Simulation summary

crystal	space group	functional	result
orthorhombic praseodymium orthoborate	-	r2SCAN+rVV10	energy of formation -3.33 eV/atom
Ba2SiTe4	P21/m	DFT-HSE06	calculated least direct gap 1.92 eV
CrRbCl3	C2/c	r2SCAN+rVV10	density 3.15 g/cm³; energy above competing phases 16 meV/atom; cohesive energy 3.54 eV/atom
Cu2GeO5	P-1	r2SCAN+rVV10	density 5.69 g/cm³; energy above competing phases 119 meV/atom; cohesive energy 4.33 eV/atom